Simulation summary

Q: What does HSE06 give for Sr2(PO4)Cl (Pbcm, No. 57)?
A: The calculated direct band gap is 6.90 eV and the calculated band gap with SOC is 6.78 eV.

Q: What does HSE06 give for Cs4RbCuSb2 (R-3m, No. 166)?
A: The calculated direct band gap is 1.75 eV, the calculated band gap with SOC is 1.36 eV and the calculated direct band gap with SOC is 1.60 eV.

Task: estimate the HSE06 result for SrCrF6 (R-3, No. 148).
Answer: calculated direct band gap 3.35 eV

Task: estimate the HSE06 result for CsHoS2 (P63/mmc, No. 194) (remark: 4f levels left out).
Answer: calculated direct band gap 3.78 eV

Task: estimate the r2SCAN+U result for Na2Mg2Fe2(SO4)3(SeO4)3 (R3, No. 146).
Answer: calculated direct band gap 2.58 eV

Q: What does HSE06 give for Cs3RbZn2Sn2 (Pm, No. 6)?
A: The calculated direct band gap is 0.93 eV, the calculated band gap with SOC is 0.94 eV and the calculated direct band gap with SOC is 0.94 eV.

Q: What does HSE06 give for C18H15NO4 (P-1, No. 2)?
A: The calculated direct band gap is 2.86 eV and the calculated band gap with SOC is 2.71 eV.

Task: estimate the HSE06 result for K2Pd(CN)4 (potassium tetracyanopalladate(II)) (P21/c, No. 14).
Answer: calculated direct band gap 5.47 eV and calculated band gap with SOC 5.43 eV